InAlSb2 in Cm, +1.5% biaxial strain in the (010) plane, other dimensions held
functional: PET-MAD-S 1.6 (machine-learned potential)
strain energy per atom: 4.817 meV atom⁻¹
half-trace of the in-plane stress tensor (compression negative): 1.567 GPa

TiN in P63/mmc, on the lattice of ZrN
functional: vdW-DF-C09
D(E) averaged from about 0.2 eV below to about 0.2 eV above EF: 0.493 states/eV per atom